AgInSn in Ima2 | PET-OMat-S (machine-learned potential) | G$_{VRH}$: 18.06 GPa | polycrystalline Young's modulus (Hill): 48.34 GPa | maximum zone-centre vibrational frequency of the computational cell: 147.5 cm-1 | enthalpy of mixing ΔH$_{mix}$ from the I4/mcm end members AgIn$_2$ and AgSn$_2$: -13.73 meV atom⁻¹ | VRH Poisson's ratio: 0.339 | polycrystalline longitudinal sound velocity: 3.051 km s⁻¹
MnAlF$_5$ in Immm, +2.4% biaxial strain in the (100) plane | CHGNet 0.3.0 (machine-learned potential) | ΔE vs. the undeformed cell: 7.314 meV atom⁻¹ | mean in-plane stress σ$_∥$ (positive = tensile): 3.813 GPa
MgPb3O4 in P-43m | GAM | wavenumber of the lowest-lying optical phonon at the Brillouin zone centre (negative if imaginary): -108.9 cm-1
SrCa$_3$Pb$_6$Ga$_2$ in R3m | MS-PBEl | formation energy: -0.4 eV/atom